Computed values

Q: What does HSE06 hybrid DFT give for a complex of one nitrogen vacancy and 2 fluorine atoms near the interface of SiO2 on the polar surfaces of GaN (at a depth of 1.3 Å in GaN, measured from interface 1 between its Ga face (0001) and SiO2) (remark: one site in one model; the defect moves or rebonds away from this site; includes a wider rearrangement of the stack; not checked against measurements)?
A: The total energy gain from adding 2 free F atoms, charge state 0 throughout is 8.51 eV, the total energy gain from adding 2 free F atoms, charge state -1 throughout is 9.12 eV and the binding energy relative to 2 free F atoms (positive if bound), Fermi level at the CBM of GaN is 9.12 eV.

Q: What does HISS give for an O vacancy with added 2 F near the interface of La-doped HfO2/SiO2 on Si(001) (d = 0.2 Å into a-HfO2 from the first SiO2/HfO2 interface (interface 2)) (remark: one site in one model; not checked against measurements)?
A: The total energy gain from adding 2 free F atoms, charge state 0 throughout is 12.00 eV.